DFT results

fluorinated (-111) facet of m-ZrO2 carrying 18.0 F per square nanometre, reaction Zr* + F* + Ga(NMe2)3(g) → Zr(NMe2)* + GaF(NMe2)2(g) at a top Zr atom (originally bonded to already come out onto the surface, 6.4 Å from its site, and has 6 F), 1.33 nm² cell of a rebuilt version of the surface / r²SCAN+rVV10 (remark: not checked against measurements; includes a rearrangement of the surface; the surface has many rebuilt forms, and lower ones may exist; the surface is metastable, as it has a lower form) / reaction energy for uptake of the ligand -0.01 eV
hydroxylated (101) face of α-cristobalite SiO2 with 4.9 OH nm⁻² present as single silanols, band of the C-C stretch of CH bonded to two C (mixed with the skeletal bend at CH bonded to two C; bend of CH bonded to two C; the 4th highest in wavenumber of 4 such; one mode per cell) at the reacting site after the step O-H* + SiPh(OMe)3 → O-SiPh(OMe)2* + MeOH, cell area 1.6 nm² / rev-vdW-DF2 (remark: the product may have lower forms) / avg. bond length (stretching bonds) 1.397 angstrom
reduced-density amorphous InGaZnO4 (ρ = 5.53 g cm⁻³), In atom (bonded to 5 O; to 6 O without the defect; 3.86 Å from the defect) at interstitial H (charge -1; as a hydroxyl; nearest metals Ga at 2.3 Å, Ga at 2.4 Å, Ga at 3.0 Å, Ga at 3.0 Å and Ga at 3.1 Å) / HSE06 on r²SCAN geometries (remark: such values missed their lab check, which had only other elements; a learned potential made the glass; metals trap two of the electrons, and in HSE06 such forms are almost never as stable as charge +1; includes a lasting rearrangement of the glass) / C_Q(¹¹⁵In) 280 MHz
amorphous Al2O3 with 7.2 OH per nm², reaction SiCl4 → SiCl3* + Cl*, 1.11 nm² cell, gas at 10 Pa / transition-state theory on HSE06-D3(BJ)//r²SCAN+rVV10 (remark: r2SCAN+rVV10 missed its lab check on sticking probabilities; a higher saddle may lie on the way; a product has no bond to the surface, and might desorb; includes a surface proton's move; one patch of a glass that a learned potential made; other bonds change too; the product can fall back, so it assumes a further step that takes 1 s; the slab has a lower form; with estimated vibrations) / log10 of net reaction events per site per second at 150 °C, disregarding competing reactions 2.1 / log10 of net reaction events per site per second at 250 °C, disregarding competing reactions -0.9 / log10 of net reaction events per site per second at 350 °C, disregarding competing reactions -2.9 / log10 of net reaction events per site per second at 450 °C, disregarding competing reactions -4.3
gas-phase ion-pair formation e⁻ + thd → (CH3)3CCCHC(O)C(CH3)3⁺ + O⁻ + e⁻, parent molecule: the neutral radical of the 2,2,6,6-tetramethyl-3,5-heptanedionato ligand / r²SCAN-D4//ωB97X-D3(BJ) (remark: not checked against measurements) / thermochemical onset at 0 K 10.75 eV
a-In–Ga–Zn–O with cation ratio In:Ga:Zn = 5:1:6, O atom (bonded to 1 In, 1 Ga and 2 Zn; 2.68 Å from the defect) at an O vacancy holding two H (charge 0; as two H on metals; the missing O was bonded to 1 In, 1 Ga and 1 Zn; nearest metals Zn at 1.9 Å, Ga at 1.9 Å, In at 2.3 Å, Zn at 3.4 Å and Zn at 3.5 Å) / HSE06 on r²SCAN geometries (remark: such values missed their lab check; a learned potential made the glass) / ¹⁷O C_Q 2.89 MHz
pristine Ru(0001), full inhibitor layer of HCOOH (bound by HCOOH → CHO2* + ½ H2), surface cell area 1.57 nm², 7.6 molecules nm⁻² / r²SCAN+rVV10 / ⟨d(O–Ru)⟩ for bonds to the surface 2.08 angstrom / average Bader partial charge of the largest surface-bound fragment of a molecule -0.57 e / Δμ per cell vs. the uninhibited surface (positive for positive end outward) 1.25 e Å
the Ir vacancy on fcc Ir(100), ideal cut / PBEsol (remark: the same calculation in r2SCAN missed its lab check on pure metals' adatoms) / Em 1.69 eV / activation energy of diffusion, formation plus migration 2.52 eV